Calculated properties

Crystal; Space group; Case; Method; Volume [Å³ per atom]
intermetallic TiNbV4; F-43m; -; HSE06; 15
Lu2CCl2; R-3m; 3 GPa; r²SCAN+D3(BJ); 19
intermetallic Pd9Al2Sn; P-3m1; -; r2SCAN; 15
intermetallic Ta2Al; Cmcm; -; HSE06; 17
CoRhAg2Te8; C2/m; -; HSE06; 26
ordered Mg0.75Zn0.25Se; Cm; -; PBEsol+U; 25
yttrium copper tin sulfide Y3CuSnS7; P63; -; PET-MAD-S 1.6 (machine-learned potential); 21
intermetallic Ag2Cu3Al2; C2/m; uniaxially strained by -3% along [001]; r2SCAN; 14
RhAsTe; P213; -; r²SCAN+D3(BJ)-ATM; 20
intermetallic Nb2Pd; Fmmm; -1% (100) biaxial strain; r2SCAN; 17
intermetallic MnAu5; P-62m; 9 GPa; r2SCAN; 16
V2CGa MAX phase; -; -; PBEsol; 12